crystal, system, method, remark, activation barrier relative to the adsorbed reactant [eV]
decomposition of surface-bound CH2C(CH)O to surface-bound CHC(CH)O and hydrogen adatom on Ru(10-15), -, optB88-vdW//rev-vdW-DF2, the same calculation in rev-vdW-DF2 missed its lab check, 0.78
the reaction MoCl5* → MoCl4* + Cl* on Mo(110) precovered with 10.7 NH per nm², 1.12 nm² cell, r²SCAN+rVV10//rev-vdW-DF2, "the same calculation in rev-vdW-DF2 missed its lab check on clean surfaces' barriers; the layer rearranges into a higher form than its reference, and a lower one may exist; an adsorbed state may be short-lived; the barrier may be too high, as the path starts above the reactants' lowest state", 1.47